Computed values

Crystal; Symmetry; System; Theory; Remark; Result
zinc blende AlAs; F-43m; pair made of tellurium at the arsenic position and an aluminum vacancy defect, charge -2, atom: Te with 3 Al at 2.63 Å, part of the defect; r²SCAN ΔSCF; "such values missed their lab check, which had only other elements; one k-point can split like atoms by about 0.3 eV"; initial-state Te 3d binding-energy shift with respect to the Te_As defect with charge +1 -1.60 eV
thermal ALD of W on W(110) from W(CO)6, then CH3OH; -; doses: 10 Pa for 2 s then 100 Pa for 10 s, with 5 s purges; a mean-field microkinetic model on optB88-vdW//rev-vdW-DF2 (worse than guessing on published processes); "this model missed its lab check; the model has no sink for the precursor's carbon, so any that stays limits growth; saturation is unsure, as dense layers rebuild the surface; no growth of W, with solid C favoured; that may be false, as this functional puts deposition too far uphill"; "net W gain per ALD cycle at a substrate temperature of 100 °C 0.00 atoms/nm²; net W gain per ALD cycle at a substrate temperature of 200 °C 0.00 atoms/nm²; net W gain per ALD cycle at a substrate temperature of 300 °C 0.00 atoms/nm²; net W gain per ALD cycle at a substrate temperature of 400 °C 0.00 atoms/nm²"
reaction Ru(Me-amd)2(CO)2* → Ru(CH3NC(CH3)NCH2)(Me-amd)(CO)2* + H* on Ru(0001) precovered with 5.0 H per nm²; -; 1.59 nm² cell, Me-amd: N,N'-dimethylacetamidinate; optB88-vdW//rev-vdW-DF2; "the same calculation in rev-vdW-DF2 missed its lab check on clean surfaces' barriers; the search may have missed a lower arrangement of the layer; the clean surface was searched harder than the layer"; change in apparent activation energy relative to the clean surface, both measured from the gas phase 0.21 eV
hexagonal La2O3; P-3m1; zinc at the lanthanum position, charge +2, spin 3/2, about C3v symmetry, nucleus: O with 5 La at 2.69 to 2.77 Å and 3 O at 2.95 to 3.08 Å, with the most spin, mean of 3 alike; HSE06; "a lower, rearranged state exists; the ground state is unsure"; net p-electron spin within the atom's projector augmented-wave sphere 0.691 electrons
Ta(CH2)(CH3)2Cl2···NH3 product complex formed by gas-phase abstraction from Ta(CH3)3Cl2 by NH2; -; spin multiplicity 2; ωB97X-D3(BJ); -; "entropy with respect to the infinitely separated reactants (298 K, 1 bar) -139.7 J/(mol K); internuclear distance R(Ta–N) of the additional bond between the two reactant fragments 2.34 Å; MBO of the extra Ta–N bond between the two reactants 0.44; Hirshfeld charge of the first reactant fragment -0.12 e; sum of atomic spin populations over the first reactant 0.99"
aqueous hydrolysis of Si(OH)2F-OH at the Si–O linkage; -; pure water, 3 explicit water molecules added, via the associative pathway; DLPNO-CCSD(T)/CBS//B3LYP-D4 plus ωB97M-V/SMD solvation; "this method missed its lab check; in ωB97M-V/SMD it lies below a neighboring minimum, so is no barrier from that side"; free energy of the H-transfer transition state TS3 relative to the isolated reactants at 25 °C 51.6 kJ/mol
reaction 1/2 Ni(s) + HI(g) → 1/2 NiI2(s) + 1/2 H2(g); -; -; rev-vdW-DF2; not checked against measurements; "ΔE_elec of reaction -0.57 eV; thermodynamic driving force as ΔG of reaction at 200 °C, each gas at 1 bar -0.11 eV; thermodynamic driving force as ΔG of reaction at 300 °C, each gas at 1 bar -0.03 eV; thermodynamic driving force as ΔG of reaction at 400 °C, each gas at 1 bar 0.06 eV"
Zn at the coincidence boundary between Mo (110) and Ru (0001); -; one impurity atom per 1.05 nm², near-coincidence match of 15:16 surface cells, in-plane rotation 24.7°, misfit accommodated by straining the ruthenium 3% and 0.9%; RPBE; "the same calculation in r2SCAN missed its lab check; an idealized interface, with no sites tried inside the Ru"; effect of solute on work of separation, per solute atom, Rice-Wang (positive = cohesion-enhancing, negative = embrittling), Mo-side fracture surface carrying the solute -0.59 eV
wurtzite GaN; P63mc; S on N's site next to a vacancy of Ga, charge -1, spin 1/2, about C1 symmetry, nucleus: Ga with 4 N at 1.92 to 1.95 Å, 1.94 Å from the atom with the most spin; r²SCAN on HSE06 geometries; -; "⁶⁹Ga quadrupole coupling constant 11.5 MHz; Voronoi atomic spin population ρ -0.004 electrons"
H at an O vacancy near the interface of SiO2 with Si-strained Si0.75Ge0.25(001); -; distance from interface 1 into the amorphous SiO2: 5.6 Å; r2SCAN; "one site in one model; not checked against measurements"; "H binding energy at fixed charge state q = 0 (free-atom reference, positive = bound) 1.81 eV; H BE w.r.t. isolated atom (Fermi level at Si0.75Ge0.25 VB maximum, positive = bound) 1.99 eV; hydrogen binding energy referenced to the isolated atom (Fermi energy at the center of the Si0.75Ge0.25 bandgap, positive if favorable) 1.81 eV; H removal energy referenced to the free atom at EF = Ev + Eg of Si0.75Ge0.25 (positive if bound) 1.81 eV"
ZnEt2 adsorbed on diamond(111), with one H on each top C atom; -; associative (non-dissociative) adsorption at 1.14 nm⁻²; HSE06-D3//r²SCAN+rVV10; not checked against measurements; Ead (negative values indicate attraction to the surface) -0.53 eV
near-interface carbon interstitial in SiO2/4H-SiC(1-100); -; 1.0 Å into the amorphous SiO2 from interface 2, bonded to 1 C + 1 O at charge +2, bonded to 1 C + 1 O + 1 Si at charge -2; HSE06; one site in one model; "net spin magnetic moment in charge state +2 0.00 μ_B; nearest-neighbour distance of the C atom (C–O), q = +2 1.183 Å; IAO charge of the C atom, charge state +2 0.52 e"
pre-reaction complex of the gas-phase ligand exchange ScBr3 + SiH2I2 → ScBr2I + SiH2BrI; -; multiplicity = 1; ωB97M-V//ωB97X-D3(BJ); not checked against measurements; enthalpy at 298 K with respect to the infinitely separated reactants -70.5 kJ/mol
gas-phase ligand exchange Hf(N(CH3)2)4 + AlH(CH3)2 → HfH(N(CH3)2)3 + Al(N(CH3)2)(CH3)2; -; -; collision-limit rate theory on PW6B95-D3(BJ)//ωB97X-D3(BJ); "not checked against measurements; no saddle was found, and the real rate may be far lower; the pair may be trapped as a complex"; "log10 of the upper-bound bimolecular rate constant in cm³/(molecule·s) at 100 °C (high-pressure limit) -10.0; log10 of the upper-bound bimolecular rate constant in cm³/(molecule·s) at 200 °C (high-pressure limit) -9.9; log10 of the upper-bound bimolecular rate constant in cm³/(molecule·s) at 300 °C (high-pressure limit) -9.9; log10 of the upper-bound bimolecular rate constant in cm³/(molecule·s) at 400 °C (high-pressure limit) -9.8"
aqueous cleavage of the Si-Si bond of SiH3-SiH3 (a cluster model of silicon) by F⁻; -; no extra explicit H2O, [etchant] = 1 M, associative mechanism; LC-ωPBE-D3(BJ)/SMD//B3LYP-D4; "this method missed its lab check; rough, as its top isn't a saddle; with so few waters the barrier may be far off"; "maximum Gibbs energy rise from the reactants or any minimum to a later transition state at 25 °C 50.9 kJ/mol; log10 of the Eyring rate constant per bond (s⁻¹) at 25 °C and 1 M etchant 3.9"
amorphous gallium zinc oxide with an atomic Ga:Zn ratio of 1:5; -; "Zn atom (bonded to 4 O; 3.45 Å from the defect) at interstitial H (charge -1; as H on metal; nearest metals Zn at 1.6 Å, Zn at 1.7 Å, Ga at 3.3 Å, Zn at 3.4 Å and Zn at 3.5 Å)"; LAK on r²SCAN geometries; "such values missed their lab check; a learned potential made the glass; usually not the lowest form at this charge; includes a lasting rearrangement of the glass; the sign means little, as η is near 1"; zinc-67 quadrupolar coupling C_Q 23.0 MHz
LiNbO3-type LiTaO3; -; palladium at the tantalum position; DD-RSH-CAM; a charge may not be stable; full width at half maximum of the emission band at 300 K for hole capture at charge -2 0.79 eV
(110) surface of aluminum, initially bare, with 17.8 bromine atoms added per square nanometer; -; recoil ejection of Br from the surface, kick along the outward normal to the Br atom, which has 1 Br-Al bond to the surface and is outermost, 0.90 nm² cell at 0 K, one trajectory after a recoil of 5.424 eV, the departing fragment being the kicked atoms with any ligands that hung on them, less any that have broken away; r²SCAN molecular dynamics; -; "force pulling the departing fragment back at t = 168.86 fs 1.78 eV/Å; force pulling the departing fragment back at t = 200.03 fs 1.67 eV/Å; force pulling the departing fragment back at t = 261.52 fs -1.56 eV/Å; force pulling the departing fragment back at t = 292.68 fs 1.51 eV/Å"
amorphous 2:3:1 indium-gallium-zinc oxide; -; "H atom (neighbours Ga at 1.74 Å (which has 4 O), In at 1.92 Å (5 O); nearest O at 2.59 and 2.65 Å) at an O vacancy holding one H (charge +1; as H on metal; the missing O was bonded to 2 In and 2 Ga; nearest metals In at 2.1 Å, Ga at 2.2 Å, Ga at 2.4 Å, In at 2.5 Å and Zn at 2.9 Å)"; LAK on r²SCAN geometries; "such values missed their lab check, which had only other elements; a learned potential made the glass"; "²H quadrupolar coupling constant (C_Q) 0.049 MHz; ηQ 0.53"
monoclinic ZrO2; P21/c; Ge on Zr's site next to interstitial O, charge +1, spin 1/2, about C1 symmetry, nucleus: Ge with 6 O at 1.84 to 1.97 Å, part of the defect, 2.69 Å from the atom with the most spin; HSE06; the isotropic part lacks core polarization; "⁷³Ge Fermi contact hyperfine interaction 6.51 MHz; anisotropic ⁷³Ge hyperfine coupling constant b (A∥ = a + 2b) -0.14 MHz"
AlN(10-10), with one NH2 on each top Al and one H on each top N; -; band of the N-H stretch of NH bonded to Al and Hf (one mode per cell) at the reacting site after the step N-H* + N-Hf(NH2)3* → (N)2Hf(NH2)2* + NH3 (earlier: HfCl4 binds at N-H and loses Cl as HCl, then NH3 replaces the grafted group's Cl with NH2, releasing HCl (three times)), 0.9 nm² cell; r²SCAN+rVV10; the product may have lower forms; "ω_harm 3537 cm^-1; anharmonic frequency (Morse estimate) 3375 cm^-1; harmonic band position after H → D exchange 2589 cm^-1"
model 3 of the SiO2/Si(001) interface; -; "Si atom (bonded to 1 H at 1.47 Å and 3 Si at 2.32 to 2.33 Å; bonded to the added H; 2.1 Å into the Si from the interface) at a Si vacancy with added 4 H (charge 0; 3.4 Å into the Si from the interface) in a stack"; r²SCAN ΔSCF on HSE06 geometries; "atoms' shifts narrowly missed their lab check; one small model of the interface; the frozen core made Si's shifts 12% too large in test molecules"; Si 2p CLS vs. the same atom with the defect absent -0.03 eV
4H-SiC; -; pair made of germanium at the silicon position and a silicon vacancy defect, at two h-type Si lattice sites, spin moment 2 μB in the 0 charge state and 3 μB in the -1 charge state, the 0 state being metastable rather than the lowest-energy form; HISS; "the same atoms are lower as another defect; may be a broken-symmetry spin state; the pair isn't bound at some charges; such barriers missed their lab check, and real ones can be far lower"; "classical activation energy for hole capture at charge -1, from the CC diagram 2.19 eV; Marcus barrier for valence-band hole capture by the -1 charge state 2.16 eV"
Sr_i in a-SiBCN:H (8% H); -; EF halfway between the valence and conduction band edges; r²SCAN+rVV10 on r²SCAN geometries; "not checked against measurements; the glass is a bond-switching model; no lower charge was tried; the guest binds to a flaw of the glass in some cells"; lowest-energy charge state 0.00 e
amorphous Al2O3 on an amorphous In3GaZn2O8 substrate; -; "O atom (bonded to 3 Al at 1.77 to 1.84 Å; 4.7 Å into the amorphous Al2O3 from the interface) in a stack"; PBEsol ΔSCF on HSE06 geometries; "atoms' shifts narrowly missed their lab check; one small model of the interface"; "O 1s core-electron binding energy shift (ΔCEBE), with the a-Al2O3 interior average set to zero 0.43 eV; initial-state O 1s CLS (vs. a-Al2O3 interior average) 0.30 eV; final-state part of the O 1s CLS (vs. a-Al2O3 interior mean) 0.13 eV"
MgF2(110); -; ligand transfer F* + Al(C2H5)3 → C2H5* + AlF(C2H5)2, which hands C2H5 to a top Mg atom (originally bonded to 5 F), 1.58 nm² cell; ωB97M-V//r²SCAN+rVV10; "r2SCAN+rVV10 missed its lab check on barriers; a higher saddle may lie on the way; a lower path may exist"; "ΔE‡ relative to the adsorbed state 1.28 eV; transition state energy with respect to the separated reactants -0.55 eV; reverse barrier from the adsorbed products 0.56 eV; effective activation energy Ea,eff (largest uphill climb from any state to a later one, desorption included) 3.47 eV"
near-interface O vacancy in HfO2/Ge(001); -; 0.2 Å into the amorphous HfO2 from interface 2, the lower (001) face of Ge against HfO2, at a site bonded to 2 Ge + 1 Hf; TASK; "one site in one model; a metastable level in HSE06; the same calculation in HSE06 missed its lab check"; energy of the -1/-2 charge transition level above the valence-band maximum of germanium 0.67 eV
NiSi; Pnma; random distribution of Sn on the Si sublattice, c = 6.2/100 per lattice site, or 12% relative to Si sites only, static ions, directional average; LDA + Kubo-Greenwood on PBEsol geometries; the extrapolation to zero broadening is over 20% unsure; "electrical resistivity in the T → 0 limit 14.4 μΩ cm; specific residual resistivity of the defects ρ0/c 2.3 μΩ cm per % of sites"
amorphous 1:1:2 indium-gallium-zinc oxide; -; "Zn atom (bonded to 4 O; 3.40 Å from the defect) at an O vacancy with one H 2.1 Å away (charge -1; as H on metal; the missing O was bonded to 1 Ga and 3 Zn; the metals nearest to the vacant site are Ga at 1.5 Å, Zn at 1.7 Å, Zn at 1.8 Å, Zn at 2.0 Å and Zn at 3.3 Å)"; HSE06 on r²SCAN geometries; "such values missed their lab check; a learned potential made the glass; it may ionize in a larger cell; metals trap two of the electrons, and in HSE06 such forms are almost never as stable as charge +1"; zinc-67 quadrupolar coupling C_Q -31.0 MHz
galena (PbS); -; antimony at the lead position; r²SCAN+rVV10; -; QTAIM charge of the Sb atom with the defect in the +1 charge state 1.27 e
β-Si3N4(0001) with 6.0 NH2 and 6.0 NH per nm²; -; "reaction Al-N-H* + Ti(NMe2)4 → Al-N-Ti(NMe2)3* + HNMe2 (next cycle's ligand exchange; following N-H* + AlMe3 → N-AlMe2* + CH4 and then N-AlMe2* + NH3 → N-AlMe(NH2)* + CH4 and then N-AlMe(NH2)* + NH3 → N-Al(NH2)2* + CH4; the grafted Al is bonded to one N and two NH2 of the surface), 1.50 nm² cell"; transition-state theory on rev-vdW-DF2//r²SCAN+rVV10; r2SCAN+rVV10 missed its lab check on barriers; "decadic logarithm of the unimolecular rate constant (s⁻¹) for reaction of the adsorbed complex at 100 °C 4.9; decadic logarithm of the unimolecular rate constant (s⁻¹) for reaction of the adsorbed complex at 200 °C 6.3; decadic logarithm of the unimolecular rate constant (s⁻¹) for reaction of the adsorbed complex at 300 °C 7.3; decadic logarithm of the unimolecular rate constant (s⁻¹) for reaction of the adsorbed complex at 400 °C 8.0"
oxidation of the Si-H bond of Si(SiH3)F2-H by H2O2 in HCl-containing aqueous solution, Si(SiH3)F2-H modelling Si; -; microsolvated by 3 additional waters, 1 M etchant with its components preassociated, oxidation via a stepwise route; ωB97M-V/C-PCM//B3LYP-D4; this method missed its lab check; "reactant-complex free energy at 25 °C, referenced to the free reactants 25.0 kJ/mol; ΔG(separated reactants → intermediate adduct) at 25 °C 71.1 kJ/mol; Gibbs energy of the second transition state relative to the separated reactants (Si-O forms, H-O forms, Si-H breaks, O-O breaks and H transfer, 25 °C) 109.7 kJ/mol; relative Gibbs energy of the post-reaction complex (25 °C, separated reactants as zero) -451.5 kJ/mol"